rhombohedral cadmium gallium bismuth selenide (CdGa₄Bi₄Se) (R3m, no. 160), at 6 GPa by PBEsol -> cell volume per atom 27.9 Å³ per atom
tetragonal MgPb₂S₂Se (I4mm, no. 107) by r2SCAN (remark: doubtful) -> electron effective mass m* 0.20 mₑ
rhombohedral rubidium potassium lithium arsenide (Rb₃K₂LiAs₂) (R3̄m, no. 166) by PBEsol -> lowest zone-center optical phonon frequency (negative if imaginary) 38.16 cm-1
triclinic C₁₈H₁₆N₂O₄ (P1̄, no. 2), -1% biaxial strain in the (100) plane by PBEsol0 -> calculated minimum direct band gap 4.318 eV
rhombohedral yttrium tin nitride (Y₅Sn₃N₈) (R3̄m, no. 166) by PET-MAD-S 1.6 (machine-learned potential) -> lowest zone-center optical phonon frequency (negative if imaginary) -26.47 cm-1
tetragonal intermetallic Mo₃Pt₁₂Al (P4/mmm, no. 123) by PET-OMat-S (machine-learned potential) -> lowest zone-center optical phonon frequency (negative if imaginary) 43.59 cm-1
orthorhombic ordered BaS₀.₂Se₀.₈ (Immm, no. 71) by WC -> calculated minimum direct band gap 1.991 eV
hexagonal intermetallic Au₆ZnGa (P6̄m2, no. 187) by PBEsol -> ΔHf -0.12 eV/atom
trigonal titanium tantalum vanadium carbide (Ti₂TaV₃C₄) (P3̄m1, no. 164), at 4 GPa by r2SCAN+rVV10 -> magnetic moment 0.24 Bohr magnetons per atom
cubic intermetallic MgZrPdAg (F4̄3m, no. 216) by vdW-DF-cx -> ΔHf -0.41 eV/atom
monoclinic magnesium iron sulfide (Mg₅FeS₆) (C2/m, no. 12) by r2SCAN -> magnetic moment 0.33 Bohr magnetons per atom
orthorhombic MnCoSi by AM05 -> magnetic moment 1.09 Bohr magnetons per atom
monoclinic C₆H₆BFO₂ (P2₁/c, no. 14), -1% biaxial strain in the (010) plane by GW (G₀W₀@PBE) -> calculated minimum direct band gap 6.412 eV
monoclinic Cu₂SiS₃, +3.6% shear strain between [100] and [010] by r2SCAN+D3(BJ)-ATM -> electron effective mass m* 0.28 mₑ
trigonal TiGe₂O₆ (P3̄1m, no. 162) by PBEsol -> orientationally averaged effective hole mass (harmonic average) 1.028 mₑ, modulus of rigidity (Hill average) 137.7 GPa, Young's modulus (Voigt–Reuss–Hill average) 345.1 GPa, elastic stiffness coefficient c11 429.4 GPa, elastic stiffness coefficient c12 169.2 GPa
MnIrO4 (Pmc21) by rVV10 -> ΔHf -1.22 eV/atom